First-principles data

r²SCAN gives NiAl in Pm-3m (uniaxial tension along [111] superimposed on a constant hydrostatic pressure of 4 GPa, other stress components relaxed, stress and strain relative to the hydrostatic state) a distance between the Ni-Al neighbours that the load stretches most (at 12.5% tensile strain) of 2.767 Å.